transition-state theory on r2SCAN+rVV10 run on methylated a-SiO2 (SiOCH model) with 2.8 Si-CH3 and 1.4 OH per nm², reaction [C4H10O3Si]H* + Ru(EtCp)2 → [C4H10O3Si]Ru(EtCp)* + EtCpH (Ru(EtCp)2 = bis(ethylcyclopentadienyl)ruthenium) at a full inhibitor layer of butyltrihydroxysilane (bound by Si(nBu)(OH)3 → SiC4H11O3* + H*; 2.8 per nm²), less one molecule per cell,, 1.45 nm² slab cell, gas phase at 10 Pa (remark: not checked against measurements; an unconfirmed saddle; one patch of a glass that a learned potential made; the slab may have a lower form; with estimated vibrations) finished: Arrhenius activation energy of the reaction from the adsorbed state (250 °C) = 1.66 eV, log10 of the prefactor of the reaction from the adsorbed state in s⁻¹ (250 °C) = 12.9, log10 of the rate constant of the reaction from the adsorbed state in s⁻¹ (250 °C) = -3.1, log10 of the reverse rate constant in s⁻¹ (250 °C) = 9.2, log10 of the reaction probability per collision (250 °C) = -15.7